DFT results

monoclinic MgO6Zn5 [C2/m, #12], (100) surface plane, 19.1-Å-thick slab by HSE06 hybrid DFT -> CBM depth below vacuum 3.13 eV
orthorhombic Bi2MgSr2 [Cmc2_1, #36], (110) surface plane, 18.8-Å-thick slab by r2SCAN meta-GGA -> CBM depth below vacuum 2.33 eV